Computed values

formula & system & method & calculated band gap [eV] \\
\hline
ordered TaSe$_{1.5}$S$_{0.5}$ & freestanding sheet & PW91 & 0.00 \\